B5H11 (P21/c): calculated and measured properties

Density: calculated: r2SCAN+rVV10 0.79 g/cm³ | experiment: 0.745 g/cm³ (monoclinic, solid, below its melting point)